Q: What does LDA give for the (1 1 0) surface plane of BeCdSe2 [No. 122] (8.0 Å film)?
A: The electron affinity is 3.99 eV.

Q: What does HISS give for substitutional zinc on the boron site in a sheet of uranyl metaborate (UB₂O₆) (1 in 6) (remark: doubtful)?
A: The electron affinity is 7.73 eV.